{"formula": "TaW3B4", "sg": "Pmm2", "xc": "HISS", "theoretical E_g [eV]": 0.00}
{"formula": "Sn2Pb2S2TeSe", "sg": "Pm", "case": "uniaxial strain ∥ [100]: +2.4%, transverse dimensions constant", "xc": "HSE06", "theoretical minimum direct band gap [eV]": 1.358}
{"formula": "WHfVO6", "sg": "P312", "xc": "PET-OMat-S (machine-learned potential)", "remark": "not the ground state", "volume [Å3/atom]": 11.6}
{"formula": "NaHS", "sg": "I4/m", "case": "+1.2% (001) biaxial strain", "xc": "HSE06", "theoretical minimum direct band gap [eV]": 3.898}